First-principles data

r2SCAN+rVV10 on rescaled PBEsol geometries run on Ru (P63/mmc), adsorbed atomic S on the (0001) surface, unreconstructed, with the A step (close-packed, with a square microfacet), on the vicinal (01-19) surface with terraces 10.5 Å wide on average, between A and B steps in turn, one S per 8.1 Å of step (remark: this method missed its lab check) finished: energy gain on moving from the preferred terrace site to the preferred step site (positive if more stable at the step) = 0.28 eV, change in step energy per unit length on moving S from the terrace to the step = -34 meV/Å, dilute-limit Boltzmann estimate of log10(best step site occupancy/best terrace site occupancy) at 25 °C = 4.7, dilute-limit Boltzmann estimate of log10(best step site occupancy/best terrace site occupancy) at 200 °C = 3.0, dilute-limit Boltzmann estimate of log10(best step site occupancy/best terrace site occupancy) at 400 °C = 2.1